Simulation summary

optB88-vdW//rev-vdW-DF2 gives the reaction Al(acac)I2* → Al(acac)I* + I* on Al-terminated θ-CuAl2(001) (acac: acetylacetonate) (remark: this method puts whole depositions too far uphill; an adsorbate has partly split; the surface itself rearranges) a reaction energy at infinite separation of the adsorbed species of -0.17 eV.

PBEsol+SOC + a Boltzmann-Landauer line model predicts that a polycrystalline fcc Ir interconnect line with 1 nm of nonconducting liner (trench twice as deep as wide, 295 K, diffuse walls, no grain boundaries) (remark: not checked against measurements; some of the line model's inputs missed their lab checks) has an interconnect line resistance per unit length, trench width 12 nm of 326 Ω/μm.

optB88-vdW//rev-vdW-DF2 predicts that the reaction CH3CH* → CH3C* + H* on Si-terminated PtSi(011) (axes b < a < c) (remark: the same calculation in rev-vdW-DF2 missed its lab check) has an E_a from the adsorbed reactant of 1.61 eV.

DD-r²SCAN predicts that Cr in an interstitial position (Cr_i) in zinc-blende Si0.5Ge0.5 (an ordered alloy, in its lowest form at each charge) (remark: not checked against measurements) has a diagonal component of the isotropic elastic dipole tensor, P_11 = P_22 = P_33 (charge state +1, E_F at VBM, positive for lattice expansion) of 6.0 eV.

harmonic transition-state theory on RPBE//rev-vdW-DF2 predicts that SiF2(ads) → SiF(ads) + F(ads) on Si-terminated IrSi(011) (axes b < a < c) has a log10(k_f/s⁻¹) at 200 °C of 7.8, a log10(k_f/s⁻¹) at 300 °C of 8.6, a log10(k_f/s⁻¹) at 400 °C of 9.2, a base-10 logarithm of the per-site reverse rate constant in s⁻¹ at 300 °C and unit coverages of 8.3 and a reactive sticking coefficient at 300 °C (log10) of 0.0.

CCSD(T)//ωB97X-D3(BJ) gives the gas-phase ion-pair formation e⁻ + AlEtCl2 → AlCl2⁻ + C2H5⁺ + e⁻ (remark: not checked against measurements) an E_th (thermochemical, 0 K) of 9.10 eV.

r²SCAN+rVV10 predicts that AlMe3 adsorbed on a free monolayer of MoSe2 (coverage 0.66 per nm², intact) has an adsorption-induced deformation energy of the surface of 0.01 eV, a ΔE_def of the adsorbate of 0.09 eV, an interaction energy of adsorbate and substrate frozen in their adsorbed geometries of -0.64 eV and a nonlocal dispersion contribution to the adsorption energy of -0.34 eV.

LAK ΔSCF on r²SCAN geometries gives an O atom (of a hydroxyl; neighbours Ga at 1.94 Å (which has 4 O), Zn at 2.04 Å (4 O); H at 0.970 Å; 0.97 Å from the defect) at interstitial H (charge +1; as a hydroxyl; nearest metals Ga at 2.5 Å, Zn at 2.5 Å, In at 3.0 Å, Ga at 3.4 Å and In at 3.4 Å) in non-crystalline In–Ga–Zn oxide with [In]:[Ga]:[Zn] = 1:4:1 (remark: a learned potential made the glass; without the cell's charged background, about 0.2 eV higher per unit of positive charge) an O 1s chemical shift in binding energy, referenced to the average of all O sites in the defect-free film of 1.93 eV.

HISS gives a Si dangling bond (backed by two Si and one Ge, a centre of the Pb family) near the interface of SiO2 on Si0.75Ge0.25(001) strained to the silicon lattice (0.9 Å into the Si0.75Ge0.25 from interface 1, total charge -1, reaction: Si-H + H in a bond of the channel → bare Si + H2) (remark: one path at one site in one model; the bonds that change differ from those named; the same calculation in HSE06 missed its lab check) an E_a (forward) of 1.12 eV.

PBE0-D3(BJ) on r²SCAN+rVV10 geometries gives the reaction Si-C + H2 → Si-H + H-C of one molecule with one Si-C bond in Si28B24N54C8H10 model of amorphous SiBCN with 8 at.% hydrogen (at one 1.9 Å bond picked as typical, with the attacked Si bonded to 2 N and 2 C, and the leaving C to 2 B and 2 Si at angles of 95°, 115° and 130° to the bond) (remark: the same calculation in r2SCAN+rVV10 missed its lab check on reaction energies; the glass is a bond-switching model; this glass's gap and easiest reactions may be those of defects) an overall reaction energy from the free gas molecule and guest-free glass to the product (negative if downhill) of 1.24 eV.

harmonic transition-state theory on r²SCAN+rVV10//rev-vdW-DF2 predicts that the elementary step SiClN(CH3)2* → N(CH3)2* + SiCl* on NiSi(111) with mixed Ni/Si termination (remark: the same calculation in rev-vdW-DF2 missed its lab check on barriers; the surface itself rearranges; the saddle has no imaginary mode on a rigid slab; the barrier may be too low, as DFT didn't follow the whole path) has a log10(k_f/s⁻¹) at 200 °C of 8.3, a log10(k_f/s⁻¹) at 300 °C of 9.2 and a log10(k_f/s⁻¹) at 400 °C of 9.7.

LAK on r²SCAN geometries gives an O atom (bonded to 2 In and 1 Ga; to 3 In and 1 Ga without the defect; 1.97 Å from the defect) at interstitial H (charge -1; as a hydroxyl; nearest metals Zn at 2.4 Å, Ga at 2.4 Å, Zn at 2.5 Å, In at 2.7 Å and In at 2.8 Å) in amorphous InGaZnO4 (remark: such values missed their lab check; a learned potential made the glass; metals trap two of the electrons, and in HSE06 such forms are almost never as stable as charge +1; the sign means little, as η is near 1) a ¹⁷O C_Q of -3.42 MHz.

B3LYP-D4/C-PCM with no outer waters gives aqueous HNO2 (singlet, protonated at O; ligand, in any protonation state: nitrite) a highest ν_harm of 3671 1/cm.

r2SCAN predicts that wurtzite AlN with Zr on 6.25% of the cation sites and compensating vacancies on 2.08% of the cation sites ((0001) film at +1% biaxial strain, one quasi-random Al44Zr3N48 cell) (remark: the same calculation in r2SCAN+rVV10 missed its lab check) has a piezoelectric coupling coefficient k_t^2 of 13.6 %.

r²SCAN+SOC + Boltzmann transport with a constant relaxation time predicts that C15 LaIr2 (r2SCAN structure) (remark: the same calculation in r2SCAN missed its lab check on Hall coefficients for a constant mean free path) has an ordinary R_H (295 K, B → 0) of -11.7 ×10⁻¹⁰ m³/C.

scalar-relativistic ωB97M-V gives an isolated pair of neutral S and Ru atoms (lowest electronic state found, relative to the separate atoms) (remark: not checked against measurements) an interaction energy at a separation of 1.2 Å of 36.70 eV, an interaction energy at a separation of 1.3 Å of 21.16 eV, an interaction energy at a separation of 1.4 Å of 11.32 eV, an interaction energy at a separation of 1.5 Å of 5.166 eV, an interaction energy at a separation of 1.6 Å of 1.381 eV and an interaction energy at a separation of 1.8 Å of -2.621 eV.

PBEsol predicts that the band of the bend of CH bonded to two C and Hf (the 5th highest in wavenumber of 6 such; 2 modes per cell) at the reacting site after the step O-H* + O-Hf(C5H5)(NMe2)2* → (O)2Hf(C5H5)(NMe2)* + HNMe2 (earlier: HfCp(NMe2)3 binds at O-H and loses NMe2 as HNMe2) on amorphous SiO2 surface with 4.1 OH groups per nm² (1.5 nm² cell) (remark: not checked against measurements; one small patch, and a learned potential made the glass; the product may have lower forms; rough, from few k-points) has an integrated IR absorption intensity per cell, summed over both in-plane polarisations of 4.3 km/mol.

ωB97X-D3(BJ) predicts that gaseous SiFClBr2⁺ (doublet, cation of: dibromochlorofluorosilane) has a ∠Cl–Si–F of 115 °.

LDA gives rutile-type TiO2 with 2 substitutional Al on the Ti sublattice and 1 vacancy on the O sublattice per 16-formula-unit cell (lowest arrangement found, (110) film clamped to the lattice of SnO2, space group P1, the ideal rutile cell's axes a ≤ b, single domain at 0 K and fixed strain) (remark: the same calculation in r2SCAN+rVV10 missed its lab check; the rutile cell can't hold a distortion that may lower it; for one orientation of the dopants; the cell is polar, so this may be a frozen ferroelectric's response; undoped rutile TiO2 comes out much too soft) a smallest principal static dielectric constant ε_s,min of 33.9, an intermediate principal static relative permittivity of 63.9 and a max. principal static k-value of 280.

LDA predicts that a 5-layer stack of WSe2 in AbA BaB CbC BaB AbA stacking (sites lettered from the bottom, anions in capitals) (remark: not checked against measurements; the LDA lacks long-range dispersion) has an E_b per interface of 12.94 meV/Å^2.

ωB97M-V//ωB97X-D3(BJ) gives the gas-phase dissociative electron attachment e⁻ + SnF2Br2 → SnF2Br⁻ + Br (remark: not checked against measurements) an E_th (thermochemical, 0 K) of -1.15 eV.

RPBE predicts that Ir(2 ML)/Ru(0001) (pseudomorphic) (remark: the added element's arrangement is assumed) has a workfunction of 5.44 eV.

scalar-relativistic PBE0 predicts that the Ni + Sn system (two neutral atoms in free space) (lowest electronic state found, head-on collision, by centre-of-mass energy) (remark: not checked against measurements) has a distance of closest approach at 1 eV of 1.840 angstrom, a distance of closest approach at 3 eV of 1.743 angstrom, a distance of closest approach at 10 eV of 1.568 angstrom, a distance of closest approach at 30 eV of 1.352 angstrom, a distance of closest approach at 100 eV of 1.096 angstrom and a distance of closest approach at 300 eV of 0.858 angstrom.

RPBE//rev-vdW-DF2 predicts that decomposition of adsorbed CH2N(CH2)CHC(CH2)O to adsorbed CH2NCHC(CH2)O and adsorbed CH2 on the Cu(111) surface has an E_a from the adsorbed reactant of 1.60 eV.

r²SCAN+rVV10//rev-vdW-DF2 predicts that adsorbed AlHCl2 on Al-terminated Al3Ti(110) (remark: the same calculation in rev-vdW-DF2 missed its lab check on binding energies) has a ΔG_ads (harmonic approximation, 200 °C, 10 Pa) of -0.82 eV, a ΔG_ads (harmonic approximation, 300 °C, 10 Pa) of -0.56 eV and a ΔG_ads (harmonic approximation, 400 °C, 10 Pa) of -0.30 eV.

PBEsol ΔSCF on r²SCAN+rVV10 geometries gives an S atom (in C2H5S; bonded to C, and to Si of the surface) of reacted EtSH (split into C2H5S (on Si) and H (on Si)) on bare Si(100), with buckled dimers (p(2×2)) (coverage 0.85 per nm²) (remark: its lab check passed, but had no case like this; other products may be lower) a S 2p3/2 core-electron binding energy (CEBE) from the adsorbate-free substrate's vacuum level on a scale anchored to one measured line of 167.19 eV.

harmonic transition-state theory on rev-vdW-DF2 gives the reaction Ti(CH3CH(CH3)O)* → Ti(CH3C(CH3)O)* + H* on Si-terminated C54-TiSi2(111) (remark: this method missed its lab check on barriers; the barrier may be too low, as DFT didn't follow the whole path; the saddle is mainly another motion than the bond's breaking) a log10(k_f/s⁻¹) at 200 °C of 2.8, a log10(k_f/s⁻¹) at 300 °C of 4.6, a log10(k_f/s⁻¹) at 400 °C of 5.8 and a base-10 logarithm of the per-site reverse rate constant in s⁻¹ at 300 °C and unit coverages of 9.0.

RPBE on r²SCAN geometries predicts that vacancy-assisted diffusion of substitutional Mo on Ti sites in Ti2CN (I4_1/amd, No. 141) (an ordered alloy) (remark: not checked against measurements) has a binding energy of the solute–vacancy pair (positive values mean binding) of 0.35 eV.

CCSD(T)//ωB97X-D3(BJ) predicts that the I⁻ + PO⁺ ion-pair channel of gas-phase POI under electron impact (remark: not checked against measurements) has an E_th (thermochemical, 0 K) of 7.66 eV.

ωB97X-D3(BJ) predicts that gaseous In(OH)⁻ (doublet, anion of: hydroxoindium) (remark: more diffuse functions might bind the anion more) has a zero-point vibrational energy (ZPVE) of 0.307 eV.

PBEsol gives interstitial F diffusion in wurtzite beryllium monoxide (P6_3mc, No. 186) (path: the lowest for long-range travel within one plane, charge -1) (remark: a rival form or path lies close; not checked against measurements) a pressure derivative of the migration barrier, dE_m/dP of 1.6 Å3, a biaxial strain sensitivity of the activation energy for migration, (001) plane, tension positive of 81 meV/%, a (∂E_m/∂ε)_min over orientations, uniaxial stress along [100], tension positive of 30 meV/% and a maximum strain derivative of the migration barrier over orientations, uniaxial stress along [100] (tensile strain positive) of 30 meV/%.

transition-state theory on rev-vdW-DF2//r²SCAN+rVV10 (no better than guessing on published processes) gives the initial uptake of HfCl4 with no inhibitor on bare CoSi2(111), ending in a Si-Co-Si trilayer versus amorphous SiO2 with 4.1 OH per nm² (precursor at 10 Pa) (remark: this method missed its lab check on sticking probabilities; first steps on ideal surfaces, not a film's selectivity; one patch of a glass that a learned potential made; the limits are for a further step that takes 1 s or no time; the slab has a lower form; this approach missed its lab check on selectivity; uptake on CoSi2(111) may be too high) a lower limit of lg(r_CoSi2(111)/r_SiO2) at 150 °C of -6.7, a lower limit of lg(r_CoSi2(111)/r_SiO2) at 250 °C of -8.3, a lower limit of lg(r_CoSi2(111)/r_SiO2) at 350 °C of -9.0, an upper end of the estimated range of log10 of the CoSi2(111)-to-SiO2 uptake rate ratio at 150 °C of 0.1, an upper end of the estimated range of log10 of the CoSi2(111)-to-SiO2 uptake rate ratio at 250 °C of 0.4 and an upper end of the estimated range of log10 of the CoSi2(111)-to-SiO2 uptake rate ratio at 350 °C of 1.0.